When the point defect C$_\text{i}$ in GeSi$_{3}$ (P-4m2) (ordered alloy) is calculated with DD-RSH-CAM (remark: a lower state may be missing; a charge may not be stable; this method missed its lab check), the acceptor level (0/-1) below E$_{c}$ is 0.01 eV.
We ran HSE06 (relaxed in HSE06) on an interstitial O$_{2}$ molecule in amorphous In-Ga-Zn oxide (In:Ga:Zn = 2:1:3) (at a site beside a void where it rests at charge 0 as a triplet O$_{2}$ molecule, with O–Zn bonds of 2.28 Å and 2.19 Å) (remark: a learned potential made the glass; not checked against measurements, and a related check on crystals missed; one site in one model) and found that its double acceptor level (-1/-2) below E$_{c}$ is 0.52 eV.